DFT results

compound, space group, functional, remark, formation energy from the elements [eV per atom]
NiSiTa, P-62m, mBEEF, -, -0.6
CIn2Sc2, R-3m, GGA-PBEsol, -, -0.5
AlLaLiZn2, Imm2, AM05, doubtful: it includes the strain energy of another functional's geometry, -0.2
GaMgPt2, P4/mmm, LAK, doubtful: it includes the strain energy of another functional's geometry, -0.8
SeTi3, Cmcm, MACE-MPA-0 (machine-learned potential), -, -0.6
AlNiZn, P42/mmc, TM, -, -0.2
Zr3NbN2, Amm2, TPSS, doubtful: it includes the strain energy of another functional's geometry, -1.2
Pt3SSe2Te3, P3m1, r2SCAN+D3(BJ), -, -0.4
Mn2Pb2Y, I4/mmm, PET-OMat-S (machine-learned potential), not the ground state, 0.1
CsHgS2Tl, P2/c, DFT-LDA, doubtful: it includes the strain energy of another functional's geometry, -0.6
KNaO, P4/nmm, TM, -, -1.2
HgSn2ZnSe4, C2/m, SevenNet-l3i5 (machine-learned potential), doubtful: it relaxed to a cell whose proportions differ from the given one's by over 8%, -0.3
AlGaIn2N4, Pc, r²SCAN, -, -0.6
Nb10PbSn, C2/m, PET-OMat-S (machine-learned potential), -, 0.0
Y2CuAg, Amm2, DFT-LDA, doubtful: it includes the strain energy of another functional's geometry, -0.2
Co2CsP2, I4/mmm, DFT-LDA, doubtful: it includes the strain energy of another functional's geometry, -0.7